Calculations on the Cr interstitial (Cr_i) in YAG (Y3Al5O12) (No. 230) with r2SCAN (remark: this charge state isn't settled) yield a shortest Cr–O bond length, q = 0 of 1.99 Å. Calculations on substitutional Cr on the Zr site (CrZr) in orthorhombic perovskite PbZrO3 (No. 55) with HSE06 yield a shortest Cr–O bond length, q = -1 of 2.01 Å, a magnitude of the Cr displacement from its lattice site for defect charge -1 of 0.06 Å, a shortest Cr–O bond length, q = -2 of 2.05 Å, a magnitude of the Cr displacement from its lattice site for defect charge -2 of 0.03 Å, a shortest Cr–O bond length, q = -4 of 1.96 Å and a magnitude of the Cr displacement from its lattice site for defect charge -4 of 0.84 Å.